First-principles data

formula; space group; functional; result
La₂Pd₈B; Amm2; r²SCAN; resistivity times mean free path along worst axis 32.8 ×10⁻¹⁶ Ω m²
CaCu₂GaS₄; I4̄2m; r²SCAN; band centre from the Fermi level (filled shells, S 3p) -3.49 eV
Fr2Cu2HfSe4; C222; r2SCAN+rVV10; distance to the next valence band 0.00 eV
YZr₇; Fm3̄m; r²SCAN; "states at the Fermi level per eV per atom of its element (Y 4d) 0.81; states at the Fermi level per eV per atom of its element (Zr 4d) 1.33"